r2SCAN+D4 gives C₄H₂₁NO₆ (#11) (remark: doubtful) a harmonic mean of the directional hole effective masses of 4.878 m0.
r²SCAN gives C18H8N4O2 (C2/m) (at 1 GPa) a harmonic mean of the directional hole effective masses of 1.806 m0.
r²SCAN gives Mg4CdZnS6 (P2/m) (at 2 GPa) a harmonic mean of the directional hole effective masses of 0.776 m0.
r2SCAN+D3(BJ)-ATM predicts that SnPt₂S₃Se₃ (#156) (-1.6% (0001) biaxial strain) has a harmonic mean of the directional hole effective masses of 0.626 m0, an energy difference ΔE with respect to the unstrained lattice of 6.539 meV/atom and an average in-plane stress (σxx + σyy)/2 (tensile > 0) of -3.061 GPa.
HLE17 gives P2Te2S (R-3m) a harmonic mean of the directional hole effective masses of 0.316 m0.
GGA-PBEsol gives Mg₅HgSSe₅ (#146) a harmonic mean of the directional hole effective masses of 0.469 m0.
GLLB-SC predicts that fcc argon (#225) (+1.6% biaxial strain parallel to (111), zero out-of-plane strain) (remark: doubtful) has a harmonic mean of the directional hole effective masses of 4.741 m0.
HSE predicts that lithium silver tantalum selenide (LiAg₂TaSe₄) (#82) (ε_[100] = -1.5%, uniaxial) (remark: doubtful) has a harmonic mean of the directional hole effective masses of 0.872 m0.
r2SCAN+D3(BJ) gives C10H2I2O2S2 (P21/c) (remark: doubtful) a harmonic mean of the directional hole effective masses of 1.440 m0.
r²SCAN predicts that Cs6H4ClF (C2/m) (remark: doubtful) has a harmonic mean of the directional hole effective masses of 1.779 m0.
PBEsol+D3 predicts that MgHg2Zn3Te6 (Pmm2) (at 4 GPa) has a harmonic mean of the directional hole effective masses of 0.203 m0.
rVV10 gives C₁₆H₆F₄N₂O₂ (#14) (under 2 GPa) (remark: doubtful) a harmonic mean of the directional hole effective masses of 3.631 m0.
r²SCAN gives Ag3AsO3 (R3c) (+0.75% biaxial strain in the (0001) plane) a harmonic mean of the directional hole effective masses of 1.090 m0, an energy difference ΔE with respect to the unstrained lattice of 0.355 meV/atom and an average in-plane stress (σxx + σyy)/2 (tensile > 0) of 0.680 GPa.
r2SCAN+D3(BJ) gives C₄H₈N₁₀O₈ (#2) (under 6 GPa) a harmonic mean of the directional hole effective masses of 3.009 m0.
rVV10 predicts that C₁₂H₈AuN₅O₃ (#5) (+0.75% (001) biaxial strain) (remark: doubtful) has a harmonic mean of the directional hole effective masses of 2.500 m0.
r²SCAN gives layered perovskite strontium pyroniobate (#36) (-4.5% biaxial strain parallel to (001), zero out-of-plane strain) (remark: doubtful) a harmonic mean of the directional hole effective masses of 2.308 m0.